Calculated properties

formula, symmetry, system, method, total energy with respect to the I4/mmm structure [meV per atom]
indium (In), No. 194, started as P63/mmc, DFT-r2SCAN, 6.34
Mg₂BaAs₂, No. 70, -, PET-OMAD-S (machine-learned potential), 48.04